Compound, Symmetry, Theory, Formation energy [eV per atom]
lead magnesium tin telluride (Pb2MgSnTe4), P2/m, r2SCAN, -0.5
tungsten molybdenum nitride (W5MoN6), P3m1, LDA, -0.7